Computed values

Task: estimate the MACE-MPA-0 (machine-learned potential) result for Pd2GaS3 (space group Cm).
Answer: frequency of the lowest Γ-point optical mode (negative values denote imaginary frequencies) 57.53 cm^-1